Computed values

crystal, space group, system, functional, remark, result
LiAg2, P-3m1, "(0001) surface, 20.5 Å film", rSCAN, doubtful: it includes the strain energy of another functional's geometry, surface energy σ 0.7 J m⁻²
pyrite-type NiS2, Pa-3, "(001) surface, 11.0 Å film", DFT-r2SCAN, -, D(E) averaged from about 0.2 eV below to about 0.2 eV above EF 0.666 states/eV per atom
TaW3Mo2, Amm2, -, EAM (force field), -, transverse elastic wave velocity in the polycrystal 2.840 km s⁻¹; θD from the mean sound velocity 373.9 K
trigonal In2SeS, P3m1, "ultrathin sheet, layer number N = 1", PBE+D3(BJ), -, computed Eg 1.7 eV
AlIn3SbAs3, R3m, "neutral Sb-on-Al antisite, 32-atom cell, from the pure elements", PET-MAD-S 1.6 (machine-learned potential), -, E_f 2.1 eV
monoclinic GeSi2N4, P2_1/m, -, GLLB-SC, -, computed Eg 5.9 eV
monoclinic NiCu6 intermetallic, C2/m, "(100)-oriented surface, 12.6 Å thick film", DFT (LDA), doubtful: it includes the strain energy of another functional's geometry, surface energy σ 2.0 J m⁻²
monoclinic Bi2Br3I3, Cm, -, PBE+D3(BJ), -, mean interlayer distance 6.768 angstrom
trigonal SrBiSbO6, P312, "(11-20)-oriented surface, 8.2 Å thick film", PBE+D3(BJ), -, electron affinity (EA) 5.8 eV
orthorhombic scandium tantalum hydride ScTaH2, Pmmm, "-0.75% (001) epitaxial strain, {001} in tetragonal indexing", DFT-PBE, -, D(E) averaged from about 0.4 eV below to about 0.4 eV above EF 0.380 states/eV per atom
orthorhombic CoNi2Al3 intermetallic, Cmmm, "(100)-oriented surface, 6.1 Å thick film", DFT-PBEsol, -, D(E) averaged from about 0.2 eV below to about 0.2 eV above EF 0.502 states/eV per atom
monoclinic Cd4Se2STe, Pm, -, PET-OMat-S (machine-learned potential), -, cell volume per atom 30 A^3/atom
high-temperature clinoenstatite (magnesium metasilicate), C2/c, "(001)-oriented surface, 7.4 Å thick film", DFT (LDA), doubtful: it includes the strain energy of another functional's geometry, surface energy σ 1.4 J m⁻²
W3S5Te, Cm, -, revPBE, -, CBM effective mass 0.51 m₀
monoclinic tantalum niobium carbide TaNbC2, C2/m, "(010)-oriented surface, 6.3 Å thick film", DFT-PBEsol, -, surface energy σ 3.5 J m⁻²
Ti2WMoAl12, I4/mmm, "neutral Mo-on-Ti antisite, 32-atom cell, from the pure elements", revTPSS, doubtful: it includes the strain energy of another functional's geometry, E_f 0.5 eV